4H-SiC (space group P6₃mc) in which Te replaces 2.78% of the C atoms (1.3×10²¹ cm⁻³), periodic array of neutral dopants, site beside 4 Si (hexagonal), at the undoped r2SCAN lattice, site symmetry m, no spin-orbit coupling by TASK on r2SCAN geometries (remark: not checked against measurements; another form is close in energy, and other methods may prefer it; the valence band edge is ill-defined) → shift on doping of the fourth-lowest level into which the valence band edge splits 0.529 eV, spectral weight of the fourth-lowest level into which the valence band edge splits 20 %
lanthanum-doped R3m InGaZnO4 with a dopant concentration of 3.1×10²¹ cm⁻³ (25% of the zinc sites), crystal with Ga and Zn in separate layers, periodic array of neutral dopants, at the undoped r2SCAN lattice, no spin-orbit coupling by HSE06 on r2SCAN geometries (remark: not checked against measurements; the valence band edge is ill-defined) → shift on doping of the fourth-lowest level into which the valence band edge splits -0.642 eV, spectral weight of the fourth-lowest level into which the valence band edge splits 11 %, shift on doping of the fifth-lowest level into which the valence band edge splits -0.370 eV, spectral weight of the fifth-lowest level into which the valence band edge splits 22 %
4H-SiC (P63mc) with N on 6.25% of the Si sites (3.0×10²¹ cm⁻³), periodic array of neutral dopants, site beside 4 C (quasi-cubic), at the undoped r2SCAN lattice, site symmetry m, no spin-orbit coupling by TASK on r2SCAN geometries (remark: not checked against measurements; another form is close in energy, and other methods may prefer it; the valence band edge is ill-defined) → shift on doping of the fourth-lowest level into which the valence band edge splits (minority spin) 1.457 eV, spectral weight of the fourth-lowest level into which the valence band edge splits (minority spin) 17 %